Relaxed structures from a DFT study of Ti on Si's site at the Si core of the 30° Shockley partial in SiC (F-43m)

They can include metastable forms and reference structures, such as a clean host or a free molecule. Learned potentials proposed many of the starting structures, and made any amorphous part.

The defect in the dipole's cell (C288Si287Ti, charge +2), relaxed in r2SCAN:
576
Lattice="16.4965 -15.1155 0.7512 15.6266 15.1155 -0.6638 0 0 12.3218" pbc="T T T"
C 9.607 7.226 -0.277
Si 20.336 5.354 -0.16
C 20.322 7.227 -0.169
Si 11.406 7.843 -0.193
Si 22.091 7.862 -0.224
C 11.425 9.742 -0.178
Si 13.271 2.823 -0.089
Si 18.612 2.834 -0.07
C 13.223 4.709 -0.142
C 18.573 4.714 -0.117
Si 15.002 5.337 -0.12
C 14.986 7.224 -0.134
Si 16.766 7.851 -0.128
C 16.771 9.737 -0.106
Si 13.223 10.367 -0.113
Si 18.549 10.363 -0.124
C 18.57 12.247 -0.074
Si 11.668 0.299 0.042
Si 16.939 0.313 0.042
C 16.855 2.197 -0.047
C 13.272 12.265 -0.042
Si 15.076 12.897 -0.023
C 9.975 -0.363 0.115
C 15.18 -0.319 0.056
Si 9.989 -2.251 0.229
Si 20.629 -2.2 0.183
C 22.501 -5.354 0.313
C 24.188 -2.804 0.28
Si 8.253 -4.813 0.366
Si 24.286 -4.713 0.368
C 8.274 -2.995 0.36
C 6.464 -5.393 0.454
Si 4.708 -2.234 0.546
Ti 26.118 -2.2 0.621
C 4.735 -0.339 0.656
Si 3.05 0.318 0.741
C 31.68 -0.321 0.841
C 26.365 -0.192 0.921
Si 29.936 0.325 0.888
C 3.237 2.209 0.91
Si 5.06 2.818 0.972
Si 26.559 2.917 1.123
C 5.098 4.711 1.056
Si 24.77 0.543 1.224
C 26.55 4.773 1.165
Si 6.904 5.312 1.188
Si 8.707 7.864 1.235
C 7.368 -0.503 1.258
C 8.785 2.143 1.316
C 24.774 2.333 1.27
C 10.525 4.7 1.327
Si 22.993 5.391 1.295
C 22.986 7.251 1.301
Si 10.565 2.807 1.384
Si 21.258 2.861 1.414
C 15.903 4.711 1.429
C 21.237 4.733 1.374
Si 12.313 5.33 1.381
Si 17.674 5.342 1.421
C 12.304 7.223 1.362
C 17.657 7.224 1.408
Si 14.093 7.849 1.403
Si 19.43 7.854 1.381
C 14.106 9.742 1.427
C 19.43 9.731 1.399
Si 15.895 10.369 1.444
C 14.181 2.194 1.475
C 19.518 2.205 1.478
Si 15.948 2.826 1.479
C 15.937 12.26 1.505
Si 17.725 12.894 1.494
C 12.526 -0.325 1.621
C 17.858 -0.317 1.597
C 23.208 -0.279 1.601
Si 9.001 0.268 1.571
Si 14.28 0.31 1.587
Si 19.607 0.325 1.575
C 14.403 -12.896 1.687
Si 16.194 -12.267 1.667
C 16.232 -10.379 1.728
Si 18.021 -9.754 1.74
Si 16.22 -4.717 1.739
C 16.176 -2.832 1.691
Si 12.609 -2.209 1.707
Si 17.942 -2.204 1.69
Si 12.701 -9.724 1.775
C 12.692 -7.851 1.795
C 18.032 -7.863 1.764
Si 14.469 -7.225 1.764
Si 19.819 -7.242 1.799
C 14.447 -5.344 1.752
C 19.81 -5.345 1.782
Si 10.888 -4.731 1.815
Si 21.595 -4.721 1.829
C 10.855 -2.852 1.78
C 21.557 -2.816 1.774
Si 7.359 -2.303 1.84
Si 23.338 -2.189 1.798
C 23.414 -7.889 1.917
Si 9.137 -7.242 1.897
C 9.125 -5.379 1.909
C 25.216 -5.326 1.953
Si 5.576 -4.762 2.009
C 5.59 -2.893 2.036
Si 27.032 -4.742 2.103
Si 5.798 0.273 2.112
C 27.125 -2.845 2.246
Si 28.906 -2.215 2.269
C 2.189 -0.326 2.274
Si 0.447 0.318 2.322
C 29.004 -0.31 2.408
Si 27.295 0.392 2.488
C 5.989 2.152 2.503
C 27.388 2.26 2.65
Si 25.667 5.393 2.73
Si 7.817 2.741 2.78
Si 23.868 2.934 2.834
C 7.813 4.662 2.765
C 23.888 4.777 2.821
Si 9.606 5.315 2.839
C 9.607 7.227 2.804
C 13.22 4.705 2.939
Si 20.336 5.357 2.92
C 14.987 7.223 2.947
C 20.323 7.232 2.911
Si 11.405 7.846 2.889
Si 22.092 7.871 2.854
C 11.422 9.747 2.908
C 11.483 2.183 2.967
C 16.856 2.198 3.031
C 22.156 2.235 2.961
Si 13.265 2.817 2.993
Si 18.611 2.836 3.01
C 18.574 4.716 2.961
Si 15.001 5.335 2.961
Si 16.768 7.852 2.953
C 16.778 9.74 2.974
Si 13.222 10.369 2.969
Si 18.559 10.368 2.956
C 13.277 12.267 3.047
C 18.602 12.258 3.005
C 15.195 -0.321 3.131
C 20.519 -0.309 3.143
Si 11.585 0.301 3.134
Si 16.944 0.313 3.118
Si 22.235 0.371 3.088
Si 15.071 12.897 3.062
C 17.06 -12.903 3.197
Si 18.86 -12.275 3.209
Si 13.549 -12.244 3.249
C 13.512 -2.84 3.246
Si 15.271 -2.205 3.218
C 9.791 -0.344 3.216
C 13.571 -10.364 3.301
C 18.905 -10.384 3.281
Si 20.703 -9.767 3.337
Si 15.355 -9.74 3.278
C 15.356 -7.856 3.3
Si 11.804 -7.229 3.348
Si 17.138 -7.232 3.301
C 11.786 -5.356 3.34
C 17.121 -5.344 3.288
Si 13.552 -4.72 3.293
Si 18.9 -4.721 3.306
C 18.857 -2.83 3.255
Si 9.944 -2.219 3.313
Si 20.627 -2.201 3.276
C 10.032 -7.866 3.409
C 20.72 -7.867 3.354
Si 22.514 -7.249 3.43
C 22.519 -5.334 3.397
C 24.326 -2.762 3.408
C 6.456 -5.375 3.534
Si 8.217 -4.733 3.452
Si 24.313 -4.7 3.464
C 8.18 -2.818 3.451
Si 4.77 -2.243 3.622
Si 26.165 -2.204 3.715
C 4.947 -0.35 3.712
Si 3.149 0.303 3.803
C 31.649 -0.321 3.921
C 26.305 -0.289 3.957
Si 29.91 0.33 3.972
C 3.261 2.197 3.984
Si 5.075 2.808 4.045
C 5.104 4.707 4.129
Si 26.551 2.923 4.22
C 26.545 4.775 4.253
Si 6.907 5.313 4.265
Si 8.708 7.864 4.318
Si 24.755 0.525 4.37
C 8.752 2.125 4.416
C 24.773 2.319 4.358
C 10.518 4.691 4.41
Si 22.988 5.394 4.378
C 12.303 7.22 4.441
C 22.984 7.253 4.374
Si 10.552 2.793 4.471
Si 21.249 2.861 4.505
C 15.904 4.71 4.509
C 21.232 4.733 4.453
Si 12.31 5.325 4.461
Si 17.674 5.341 4.501
C 17.657 7.222 4.489
Si 14.092 7.847 4.483
Si 19.429 7.852 4.462
C 14.107 9.74 4.506
C 19.429 9.728 4.482
Si 15.896 10.368 4.523
Si 14.283 0.308 4.647
C 14.184 2.193 4.553
C 19.509 2.206 4.557
Si 15.949 2.826 4.557
C 15.941 12.259 4.581
Si 17.729 12.895 4.566
Si 16.189 -12.265 4.749
C 12.534 -0.328 4.668
C 17.842 -0.319 4.674
C 23.184 -0.284 4.678
Si 19.586 0.323 4.658
C 14.396 -12.895 4.77
C 16.23 -10.377 4.809
Si 18.019 -9.75 4.821
C 18.031 -7.86 4.844
Si 14.467 -7.226 4.846
C 14.445 -5.345 4.835
Si 16.218 -4.719 4.821
C 10.856 -2.858 4.835
C 16.171 -2.834 4.773
Si 12.609 -2.212 4.773
Si 17.936 -2.205 4.771
Si 8.93 0.26 4.823
Si 12.698 -9.724 4.86
C 12.69 -7.852 4.879
Si 19.82 -7.239 4.881
C 19.813 -5.343 4.862
Si 10.888 -4.735 4.882
Si 21.599 -4.718 4.912
C 21.571 -2.814 4.85
Si 23.356 -2.182 4.894
C 23.416 -7.889 4.996
Si 9.136 -7.245 4.957
C 9.125 -5.383 4.953
C 25.217 -5.332 5.041
Si 5.573 -4.767 5.1
C 5.578 -2.902 5.148
Si 7.338 -2.296 5.101
Si 27.022 -4.73 5.185
C 27.051 -2.817 5.269
Si 28.878 -2.215 5.337
C 2.2 -0.324 5.316
Si 0.451 0.318 5.375
Si 5.722 0.29 5.365
C 28.979 -0.312 5.487
Si 27.255 0.368 5.601
C 5.957 2.176 5.601
C 7.341 -0.491 5.681
C 27.373 2.243 5.73
C 7.808 4.67 5.847
Si 25.656 5.401 5.816
Si 7.798 2.756 5.87
Si 23.864 2.933 5.929
C 23.878 4.785 5.896
Si 9.605 5.316 5.921
C 9.608 7.227 5.885
Si 22.09 7.862 5.934
C 11.501 2.183 6.045
C 22.147 2.228 6.036
C 13.224 4.707 6.018
C 18.572 4.714 6.043
Si 15.003 5.336 6.041
Si 20.334 5.354 6.003
C 14.988 7.222 6.027
C 20.321 7.227 5.992
Si 11.404 7.848 5.965
Si 16.767 7.85 6.033
C 11.422 9.751 5.98
Si 13.221 10.368 6.045
Si 18.55 10.362 6.037
C 16.853 2.196 6.113
Si 13.272 2.822 6.071
Si 18.609 2.834 6.093
C 16.773 9.736 6.054
C 18.572 12.246 6.087
C 13.265 12.265 6.112
Si 15.071 12.897 6.134
C 15.176 -0.32 6.214
C 20.488 -0.308 6.206
Si 11.668 0.299 6.203
Si 16.933 0.312 6.199
Si 22.213 0.351 6.168
C 17.063 -12.904 6.271
Si 13.538 -12.252 6.332
Si 18.864 -12.276 6.284
C 13.499 -2.836 6.327
C 18.853 -2.833 6.331
Si 15.261 -2.205 6.298
Si 20.622 -2.197 6.349
C 9.976 -0.364 6.276
C 13.567 -10.371 6.383
C 18.907 -10.385 6.356
Si 20.705 -9.771 6.414
Si 15.351 -9.744 6.36
C 15.355 -7.86 6.381
C 20.721 -7.871 6.433
Si 11.798 -7.225 6.43
Si 17.136 -7.234 6.382
C 11.776 -5.349 6.422
C 17.12 -5.347 6.368
Si 13.546 -4.718 6.374
Si 18.899 -4.723 6.385
Si 9.989 -2.252 6.389
C 10.022 -7.85 6.491
Si 22.514 -7.251 6.51
C 22.517 -5.338 6.479
Si 8.253 -4.813 6.526
Si 24.311 -4.698 6.548
C 8.274 -2.995 6.52
C 24.315 -2.767 6.497
C 6.464 -5.393 6.613
Si 4.709 -2.235 6.707
Si 26.143 -2.184 6.8
C 4.736 -0.339 6.816
Si 3.05 0.318 6.9
C 31.672 -0.32 6.991
Si 29.924 0.324 7.045
C 26.285 -0.28 7.083
C 3.237 2.209 7.071
Si 5.06 2.818 7.133
C 5.098 4.711 7.217
Si 26.523 2.911 7.302
C 26.543 4.772 7.33
Si 6.904 5.312 7.349
C 7.369 -0.503 7.419
C 24.748 2.352 7.427
Si 8.707 7.862 7.399
C 8.786 2.143 7.477
Si 10.566 2.805 7.545
C 10.525 4.698 7.487
C 21.233 4.732 7.535
Si 12.314 5.328 7.539
Si 22.988 5.399 7.458
C 12.306 7.219 7.517
C 22.983 7.258 7.458
Si 19.431 7.853 7.543
C 14.182 2.194 7.637
C 19.511 2.205 7.64
Si 15.949 2.825 7.641
Si 21.256 2.856 7.583
C 15.904 4.71 7.591
Si 17.674 5.341 7.583
C 17.658 7.223 7.57
Si 14.093 7.848 7.562
C 14.106 9.741 7.584
C 19.431 9.731 7.56
Si 15.895 10.368 7.603
C 23.085 -0.31 7.687
Si 9.002 0.267 7.731
Si 14.281 0.309 7.748
Si 19.585 0.322 7.733
C 15.936 12.259 7.661
Si 17.725 12.894 7.652
C 14.398 -12.9 7.846
Si 16.19 -12.269 7.827
C 16.168 -2.835 7.849
Si 17.932 -2.206 7.847
C 12.527 -0.326 7.782
C 17.841 -0.32 7.755
Si 24.718 0.534 7.751
C 16.23 -10.381 7.889
Si 18.02 -9.755 7.901
Si 12.693 -9.728 7.939
C 18.03 -7.865 7.925
Si 14.465 -7.228 7.925
C 14.444 -5.347 7.913
C 19.808 -5.349 7.942
Si 16.216 -4.72 7.899
C 10.855 -2.852 7.941
C 21.55 -2.825 7.927
Si 12.609 -2.209 7.868
C 12.689 -7.853 7.957
Si 19.818 -7.243 7.96
Si 10.887 -4.731 7.976
Si 21.592 -4.721 7.99
Si 7.36 -2.303 8.001
Si 23.324 -2.172 7.953
C 23.414 -7.89 8.078
Si 9.135 -7.24 8.058
C 9.124 -5.377 8.07
C 25.218 -5.335 8.12
Si 5.576 -4.763 8.169
C 5.591 -2.893 8.197
Si 27.025 -4.737 8.26
C 27.061 -2.832 8.325
Si 5.798 0.272 8.273
Si 28.886 -2.219 8.412
C 2.188 -0.327 8.43
Si 0.446 0.317 8.477
C 29.024 -0.32 8.56
Si 27.302 0.333 8.65
C 5.989 2.151 8.664
C 27.377 2.228 8.802
Si 7.817 2.74 8.94
C 7.812 4.659 8.926
Si 25.661 5.398 8.893
Si 23.884 2.959 8.998
C 23.877 4.803 8.983
Si 9.606 5.311 9
C 9.608 7.221 8.964
Si 11.405 7.838 9.042
Si 22.093 7.872 9.016
C 11.484 2.182 9.128
C 22.163 2.228 9.119
C 13.22 4.705 9.099
C 18.574 4.716 9.124
Si 15.001 5.335 9.122
Si 20.337 5.357 9.082
C 14.987 7.224 9.107
C 20.324 7.232 9.073
Si 16.768 7.852 9.113
C 11.425 9.731 9.052
C 16.777 9.741 9.134
Si 13.22 10.364 9.125
Si 18.559 10.368 9.117
Si 22.212 0.339 9.23
C 16.857 2.197 9.194
Si 13.265 2.817 9.154
Si 18.613 2.835 9.173
C 13.269 12.262 9.191
C 18.601 12.259 9.165
Si 15.068 12.895 9.215
C 15.195 -0.321 9.296
C 20.486 -0.312 9.299
Si 11.585 0.301 9.296
Si 16.945 0.313 9.282
C 17.06 -12.904 9.355
Si 13.535 -12.258 9.407
Si 18.86 -12.276 9.369
C 18.905 -10.385 9.442
Si 15.35 -9.746 9.439
C 17.116 -5.348 9.448
C 13.511 -2.839 9.407
C 18.843 -2.835 9.408
Si 15.27 -2.206 9.38
Si 20.608 -2.203 9.423
C 9.792 -0.344 9.377
C 13.566 -10.373 9.461
Si 20.702 -9.768 9.498
C 15.353 -7.86 9.461
C 20.719 -7.869 9.515
Si 11.803 -7.228 9.509
Si 17.135 -7.236 9.461
C 11.786 -5.355 9.501
Si 13.552 -4.72 9.454
Si 18.894 -4.724 9.464
Si 9.945 -2.218 9.475
C 10.031 -7.861 9.57
Si 22.514 -7.249 9.59
C 22.517 -5.334 9.557
Si 8.218 -4.731 9.614
Si 24.311 -4.692 9.621
C 8.18 -2.817 9.613
C 24.319 -2.752 9.564
C 6.456 -5.373 9.695
Si 4.769 -2.244 9.783
Si 26.172 -2.204 9.864
C 4.946 -0.351 9.873
Si 3.147 0.302 9.963
C 31.661 -0.324 10.079
Si 29.925 0.322 10.128
Si 24.778 0.527 10.139
C 3.26 2.196 10.145
C 26.419 -0.322 10.193
Si 5.074 2.806 10.206
C 5.103 4.705 10.29
Si 26.545 2.919 10.374
C 26.552 4.778 10.409
Si 6.905 5.309 10.425
C 24.786 2.344 10.513
Si 22.99 5.4 10.538
C 22.984 7.259 10.54
Si 8.705 7.857 10.476
C 8.751 2.124 10.577
Si 10.552 2.792 10.633
C 10.517 4.689 10.571
C 21.235 4.733 10.616
Si 12.31 5.324 10.622
C 12.302 7.218 10.601
Si 14.091 7.847 10.643
Si 19.429 7.852 10.624
C 19.428 9.729 10.644
C 14.184 2.194 10.715
C 19.516 2.206 10.722
Si 15.95 2.826 10.72
Si 21.26 2.859 10.655
C 15.904 4.71 10.671
Si 17.674 5.341 10.663
C 17.657 7.223 10.65
C 14.105 9.741 10.666
Si 15.894 10.368 10.683
C 15.937 12.26 10.739
Si 17.726 12.895 10.725
C 12.535 -0.328 10.83
C 17.849 -0.318 10.846
C 23.203 -0.276 10.797
Si 14.284 0.309 10.811
Si 19.595 0.324 10.82
C 14.399 -12.899 10.925
Si 16.188 -12.267 10.907
C 16.172 -2.833 10.935
Si 12.61 -2.211 10.935
Si 17.937 -2.205 10.931
C 16.229 -10.379 10.969
Si 18.018 -9.752 10.981
Si 12.699 -9.724 11.018
C 18.029 -7.862 11.005
C 12.693 -7.85 11.039
Si 14.468 -7.226 11.007
Si 19.817 -7.242 11.041
C 14.446 -5.345 10.996
C 19.807 -5.347 11.021
Si 10.889 -4.733 11.043
Si 16.218 -4.719 10.982
C 10.857 -2.857 10.997
C 21.541 -2.815 10.988
Si 23.315 -2.17 11.016
Si 8.929 0.26 10.984
Si 9.136 -7.242 11.119
C 9.126 -5.381 11.115
Si 21.589 -4.717 11.065
C 23.413 -7.894 11.156
C 25.214 -5.341 11.196
Si 5.573 -4.768 11.262
Si 27.031 -4.766 11.333
C 5.577 -2.902 11.31
Si 7.337 -2.296 11.262
C 27.106 -2.889 11.353
Si 28.899 -2.219 11.496
C 2.201 -0.324 11.479
Si 0.453 0.316 11.538
Si 5.721 0.289 11.526
C 29.029 -0.318 11.658
Si 27.314 0.36 11.712
C 7.34 -0.491 11.842
C 5.956 2.176 11.762
C 27.395 2.246 11.875
Si 7.798 2.755 12.031
Si 23.889 2.934 12.047
C 7.807 4.669 12.008
Si 25.664 5.403 11.969
C 23.887 4.784 12.06
Si 9.604 5.315 12.082
C 11.5 2.184 12.207
C 22.168 2.239 12.197
Si 22.26 0.372 12.286
C 17.062 -12.904 12.431
Si 18.863 -12.277 12.444
C 20.534 -0.307 12.382
Si 13.548 -12.25 12.486
C 13.573 -10.368 12.542
C 18.905 -10.387 12.517
Si 15.354 -9.742 12.52
C 15.357 -7.857 12.542
Si 17.138 -7.233 12.542
C 17.122 -5.345 12.529
Si 13.548 -4.717 12.535
Si 18.9 -4.721 12.545
C 13.502 -2.834 12.489
C 18.859 -2.829 12.494
Si 15.265 -2.204 12.461
Si 20.702 -9.774 12.574
C 20.716 -7.876 12.593
Si 11.801 -7.223 12.589
C 11.777 -5.348 12.583
C 10.025 -7.848 12.651
Si 22.507 -7.259 12.669
